Simulation summary

Q: What does LDA give for MoSSe (Cm, #8)?
A: The direction-averaged hole mass m_h (harmonic mean) is 0.831 m0.

Q: What does LAK give for calcium zirconium oxide (CaZrO3) (P3m1, #156) (remark: doubtful)?
A: The direction-averaged hole mass m_h (harmonic mean) is 2.463 m0.

Q: What does LDA give for ordered MgCd0.5Zn0.5SO (Pm, #6)?
A: The direction-averaged hole mass m_h (harmonic mean) is 0.584 m0 and the mixing energy relative to Mg2CdZnO4 and Mg2CdZnS4 in the Pm structure is 48.45 meV atom⁻¹.

Q: What does LDA give for a 2D sheet of CdI2-type hafnium disulphide (3 layers)?
A: The direction-averaged hole mass m_h (harmonic mean) is 0.252 m0.